Simulation summary

We ran HSE on Tc on Ga's site in wurtzite GaN (P63mc) (in its lowest form at each charge) (remark: not checked against measurements) and found that its formation enthalpy change ΔHf of the defect (q = +2, EF = E_VBM) at -1.5% hydrostatic volumetric strain is 85 meV, its formation enthalpy change ΔHf of the defect (q = +2, EF = E_VBM) at +1.5% hydrostatic volumetric strain is -82 meV, its formation energy at -2% (001) biaxial strain relative to the unstrained crystal, charge state +2, Fermi level at the valence band maximum is 334 meV, its formation energy at +2% (001) biaxial strain relative to the unstrained crystal, charge state +2, Fermi level at the valence band maximum is -59 meV, its strain-induced shift in formation energy for the lowest-energy defect orientation, uniaxial stress along [100], -1% strain, q = +2, EF = E_VBM is 130 meV and its strain-induced shift in formation energy for the lowest-energy defect orientation, uniaxial stress along [100], +1% strain, q = +2, EF = E_VBM is 15 meV.

We ran HSE on a Sc atom occupying a Hf lattice site (Sc_Hf) in HfO2 (Pca21, orthorhombic) (ground-state configuration in each charge state) (remark: not checked against measurements) and found that its formation enthalpy change ΔHf of the defect (q = -1, EF = E_VBM) at -1.5% hydrostatic volumetric strain is 19 meV, its formation enthalpy change ΔHf of the defect (q = -1, EF = E_VBM) at +1.5% hydrostatic volumetric strain is -17 meV, its formation energy at -2% (001) biaxial strain relative to the unstrained crystal, charge state -1, Fermi level at the valence band maximum is -24 meV, its formation energy at +2% (001) biaxial strain relative to the unstrained crystal, charge state -1, Fermi level at the valence band maximum is -13 meV, its formation energy relative to the unstrained crystal at -1% strain under [100] uniaxial stress, charge -1, Fermi energy at the valence band edge is -22 meV and its formation energy relative to the unstrained crystal at +1% strain under [100] uniaxial stress, charge -1, Fermi energy at the valence band edge is 20 meV.

When a Li atom occupying a Mg lattice site (Li_Mg) in MgO (Fm-3m, cubic) (ground-state configuration in each charge state) is calculated with HSE (remark: the supercell may bias an open shell's anisotropy; not checked against measurements), the formation enthalpy change ΔHf of the defect (q = +1, EF = E_VBM) at -1.5% hydrostatic volumetric strain is 21 meV, the formation enthalpy change ΔHf of the defect (q = +1, EF = E_VBM) at +1.5% hydrostatic volumetric strain is -25 meV, the strain-induced shift in formation energy for the lowest-energy defect orientation, uniaxial stress along [110], -1% strain, q = +1, EF = E_VBM is 14 meV and the strain-induced shift in formation energy for the lowest-energy defect orientation, uniaxial stress along [110], +1% strain, q = +1, EF = E_VBM is 11 meV.

We ran HSE on an Ag atom occupying a Si lattice site (Ag_Si) in alpha-quartz SiO2 (ground-state configuration in each charge state) (remark: the supercell may bias an open shell's anisotropy; a doubtful electronic state; not checked against measurements) and found that its ΔE^f (q = 0, hydrostatic, ΔV/V0 = -1.5%) is 42 meV, its ΔE^f (q = 0, hydrostatic, ΔV/V0 = +1.5%) is -41 meV, its formation energy at +2% (001) biaxial strain relative to the unstrained crystal, q = 0 is -179 meV, its formation energy at -1% strain under [100] uniaxial stress relative to the unstrained crystal, charge state 0, energetically most favourable orientation is 10 meV and its formation energy at +1% strain under [100] uniaxial stress relative to the unstrained crystal, charge state 0, energetically most favourable orientation is -79 meV.

We ran HSE on H at an interstitial site (H_i) in 3C-SiC (F-43m, cubic) (ground-state configuration in each charge state) (remark: not checked against measurements) and found that its formation enthalpy change ΔHf of the defect (q = -1, EF = E_VBM) at -1.5% hydrostatic volumetric strain is 54 meV, its formation enthalpy change ΔHf of the defect (q = -1, EF = E_VBM) at +1.5% hydrostatic volumetric strain is -53 meV, its E_f(ε) − E_f(0) for charge state q = -1 with EF at the VBM, biaxial strain ε = -2% in the (001) plane, most favorable orientation is 15 meV, its E_f(ε) − E_f(0) for charge state q = -1 with EF at the VBM, biaxial strain ε = +2% in the (001) plane, most favorable orientation is -240 meV, its strain-induced shift in formation energy for the lowest-energy defect orientation, uniaxial stress along [110], -1% strain, q = -1, EF = E_VBM is -46 meV and its strain-induced shift in formation energy for the lowest-energy defect orientation, uniaxial stress along [110], +1% strain, q = -1, EF = E_VBM is -67 meV.

When the Al-vacancy pair (Al_Zr–V_O) in ordered Hf0.5Zr0.5O2 (Pc, monoclinic) (atomically ordered alloy, global-minimum geometry for each charge state q) is calculated with HSE (remark: not checked against measurements), the formation enthalpy change ΔHf of the defect (q = +1, EF = E_VBM) at -1.5% hydrostatic volumetric strain is -19 meV, the formation enthalpy change ΔHf of the defect (q = +1, EF = E_VBM) at +1.5% hydrostatic volumetric strain is -14 meV, the formation energy at -2% (001) biaxial strain relative to the unstrained crystal, charge state +1, Fermi level at the valence band maximum is -149 meV, the formation energy at +2% (001) biaxial strain relative to the unstrained crystal, charge state +1, Fermi level at the valence band maximum is -87 meV, the formation energy relative to the unstrained crystal at -1% strain under [100] uniaxial stress, charge +1, Fermi energy at the valence band edge is 11 meV and the formation energy relative to the unstrained crystal at +1% strain under [100] uniaxial stress, charge +1, Fermi energy at the valence band edge is -37 meV.

When the B-Ni pair (B_Si–Ni_i) in diamond cubic Si (ground-state configuration in each charge state) is calculated with HSE, the formation enthalpy change ΔHf of the defect (q = -1, EF = E_VBM) at -1.5% hydrostatic volumetric strain is -139 meV, the formation enthalpy change ΔHf of the defect (q = -1, EF = E_VBM) at +1.5% hydrostatic volumetric strain is 132 meV, the E_f(ε) − E_f(0) for charge state q = -1 with EF at the VBM, biaxial strain ε = -2% in the (001) plane, most favorable orientation is -347 meV, the strain-induced shift in formation energy for the lowest-energy defect orientation, uniaxial stress along [110], -1% strain, q = -1, EF = E_VBM is -132 meV and the strain-induced shift in formation energy for the lowest-energy defect orientation, uniaxial stress along [110], +1% strain, q = -1, EF = E_VBM is 8 meV.

We ran HSE on Mg on Al's site in wurtzite AlN (P63mc) (in its lowest form at each charge) (remark: not checked against measurements) and found that its formation enthalpy change ΔHf of the defect (q = -1, EF = E_VBM) at -1.5% hydrostatic volumetric strain is 98 meV, its formation enthalpy change ΔHf of the defect (q = -1, EF = E_VBM) at +1.5% hydrostatic volumetric strain is -100 meV, its formation energy at -2% (001) biaxial strain relative to the unstrained crystal, charge state -1, Fermi level at the valence band maximum is 400 meV, its formation energy at +2% (001) biaxial strain relative to the unstrained crystal, charge state -1, Fermi level at the valence band maximum is -431 meV, its formation energy relative to the unstrained crystal at -1% strain under [100] uniaxial stress, charge -1, Fermi energy at the valence band edge is 76 meV and its formation energy relative to the unstrained crystal at +1% strain under [100] uniaxial stress, charge -1, Fermi energy at the valence band edge is -79 meV.

When W at an interstitial site (W_i) in zinc-blende GaAs (ground-state configuration in each charge state) is calculated with HSE, the ΔE^f (q = 0, hydrostatic, ΔV/V0 = -1.5%) is 44 meV, the ΔE^f (q = 0, hydrostatic, ΔV/V0 = +1.5%) is -40 meV, the formation energy shift for q = 0 under -2% in-plane biaxial strain on (001), energetically preferred orientation is 75 meV, the formation energy shift for q = 0 under +2% in-plane biaxial strain on (001), energetically preferred orientation is -56 meV, the formation energy at -1% strain under [110] uniaxial stress relative to the unstrained crystal, charge state 0, energetically most favourable orientation is 13 meV and the formation energy at +1% strain under [110] uniaxial stress relative to the unstrained crystal, charge state 0, energetically most favourable orientation is -18 meV.

When C on Si's site next to O on N's site in β-Si3N4 (P63/m) (in its lowest form at each charge) is calculated with HSE (remark: not checked against measurements), the formation enthalpy change ΔHf of the defect (q = -1, EF = E_VBM) at -1.5% hydrostatic volumetric strain is -93 meV, the formation enthalpy change ΔHf of the defect (q = -1, EF = E_VBM) at +1.5% hydrostatic volumetric strain is 80 meV, the formation energy at -2% (001) biaxial strain relative to the unstrained crystal, charge state -1, Fermi level at the valence band maximum is -332 meV, the formation energy at +2% (001) biaxial strain relative to the unstrained crystal, charge state -1, Fermi level at the valence band maximum is 231 meV, the strain-induced shift in formation energy for the lowest-energy defect orientation, uniaxial stress along [100], -1% strain, q = -1, EF = E_VBM is -48 meV and the strain-induced shift in formation energy for the lowest-energy defect orientation, uniaxial stress along [100], +1% strain, q = -1, EF = E_VBM is 30 meV.

When W on Al's site in α-Al2O3 (R-3c) (in its lowest form at each charge) is calculated with HSE (remark: the supercell may bias an open shell's anisotropy; not checked against measurements), the ΔE^f (q = 0, hydrostatic, ΔV/V0 = -1.5%) is 237 meV, the ΔE^f (q = 0, hydrostatic, ΔV/V0 = +1.5%) is -228 meV, the formation energy at -2% (001) biaxial strain relative to the unstrained crystal, q = 0 is 519 meV, the formation energy at +2% (001) biaxial strain relative to the unstrained crystal, q = 0 is -519 meV, the formation energy at -1% strain under [100] uniaxial stress relative to the unstrained crystal, charge state 0, energetically most favourable orientation is 91 meV and the formation energy at +1% strain under [100] uniaxial stress relative to the unstrained crystal, charge state 0, energetically most favourable orientation is -92 meV.

When the Ga-N pair (Ga_Zn–N_O) in InGaZnO4 (P2/m, monoclinic) (ordered cations, ground-state configuration in each charge state) is calculated with HSE (remark: not checked against measurements), the ΔE^f (q = 0, hydrostatic, ΔV/V0 = -1.5%) is -13 meV, the ΔE^f (q = 0, hydrostatic, ΔV/V0 = +1.5%) is 15 meV, the formation energy at -2% (001) biaxial strain relative to the unstrained crystal, q = 0 is -51 meV, the formation energy at +2% (001) biaxial strain relative to the unstrained crystal, q = 0 is 76 meV, the change in defect formation energy at -1% strain under uniaxial stress along [100], charge state 0 is -11 meV and the change in defect formation energy at +1% strain under uniaxial stress along [100], charge state 0 is 12 meV.

When the N-O pair (N_C–O_C) in C (Fd-3m, cubic) (ground-state configuration in each charge state) is calculated with HSE, the ΔE^f (q = 0, hydrostatic, ΔV/V0 = -1.5%) is 162 meV, the ΔE^f (q = 0, hydrostatic, ΔV/V0 = +1.5%) is -161 meV, the formation energy shift for q = 0 under -2% in-plane biaxial strain on (001), energetically preferred orientation is 73 meV, the formation energy shift for q = 0 under +2% in-plane biaxial strain on (001), energetically preferred orientation is -540 meV, the formation energy at -1% strain under [110] uniaxial stress relative to the unstrained crystal, charge state 0, energetically most favourable orientation is -108 meV and the formation energy at +1% strain under [110] uniaxial stress relative to the unstrained crystal, charge state 0, energetically most favourable orientation is -173 meV.

When N on O's site next to Ti on Ga's site in beta-Ga2O3 (C2/m) (in its lowest form at each charge) is calculated with HSE (remark: the pair may not be bound; not checked against measurements), the formation enthalpy change ΔHf of the defect (q = +2, EF = E_VBM) at -1.5% hydrostatic volumetric strain is 86 meV, the formation enthalpy change ΔHf of the defect (q = +2, EF = E_VBM) at +1.5% hydrostatic volumetric strain is -84 meV, the formation energy at -2% (001) biaxial strain relative to the unstrained crystal, charge state +2, Fermi level at the valence band maximum is 436 meV, the formation energy at +2% (001) biaxial strain relative to the unstrained crystal, charge state +2, Fermi level at the valence band maximum is -217 meV, the formation energy relative to the unstrained crystal at -1% strain under [100] uniaxial stress, charge +2, Fermi energy at the valence band edge is 102 meV and the formation energy relative to the unstrained crystal at +1% strain under [100] uniaxial stress, charge +2, Fermi energy at the valence band edge is -96 meV.

We ran HSE on the F-H pair (F_O–H_i) in zircon-type ZrSiO4 (ground-state configuration in each charge state) (remark: the pair may not be bound; not checked against measurements) and found that its formation enthalpy change ΔHf of the defect (q = +2, EF = E_VBM) at -1.5% hydrostatic volumetric strain is 93 meV, its formation enthalpy change ΔHf of the defect (q = +2, EF = E_VBM) at +1.5% hydrostatic volumetric strain is -94 meV, its formation energy at -2% (001) biaxial strain relative to the unstrained crystal, charge state +2, Fermi level at the valence band maximum is 140 meV, its formation energy at +2% (001) biaxial strain relative to the unstrained crystal, charge state +2, Fermi level at the valence band maximum is -126 meV, its strain-induced shift in formation energy for the lowest-energy defect orientation, uniaxial stress along [100], -1% strain, q = +2, EF = E_VBM is -46 meV and its strain-induced shift in formation energy for the lowest-energy defect orientation, uniaxial stress along [100], +1% strain, q = +2, EF = E_VBM is -116 meV.

When Ir on In's site in bixbyite In2O3 (Ia-3) (in its lowest form at each charge) is calculated with HSE (remark: the supercell may bias an open shell's anisotropy; not checked against measurements), the formation enthalpy change ΔHf of the defect (q = +1, EF = E_VBM) at -1.5% hydrostatic volumetric strain is -90 meV, the formation enthalpy change ΔHf of the defect (q = +1, EF = E_VBM) at +1.5% hydrostatic volumetric strain is 88 meV, the E_f(ε) − E_f(0) for charge state q = +1 with EF at the VBM, biaxial strain ε = -2% in the (001) plane, most favorable orientation is -124 meV, the E_f(ε) − E_f(0) for charge state q = +1 with EF at the VBM, biaxial strain ε = +2% in the (001) plane, most favorable orientation is 130 meV, the strain-induced shift in formation energy for the lowest-energy defect orientation, uniaxial stress along [110], -1% strain, q = +1, EF = E_VBM is -26 meV and the strain-induced shift in formation energy for the lowest-energy defect orientation, uniaxial stress along [110], +1% strain, q = +1, EF = E_VBM is 18 meV.

We ran GGA-PBEsol on a Mn atom occupying a Ta lattice site (Mn_Ta) in θ-TaN (remark: not checked against measurements) and found that its formation energy change ΔE_form for a -1.5% hydrostatic change in cell volume is -104 meV, its formation energy change ΔE_form for a +1.5% hydrostatic change in cell volume is 92 meV, its formation energy shift under -2% in-plane biaxial strain on (001) is -164 meV, its formation energy shift under +2% in-plane biaxial strain on (001) is 72 meV, its formation energy change ΔE_form (uniaxial stress ∥ [100], -1% strain) is -23 meV and its formation energy change ΔE_form (uniaxial stress ∥ [100], +1% strain) is 18 meV.